DFT results

With DFT (r2SCAN), we obtain for P-4m2 GaAlAs₂ doped with 1.4×10²¹ cm⁻³ Mg (12.5% of the Al sites) (periodically doped ordered alloy, neutral impurities, r2SCAN cell parameters from before doping, excluding SOC) (remark: the same calculation in HSE06 missed its lab check) a computed change in the band gap on doping (between the host-like band edges) of -0.037 eV.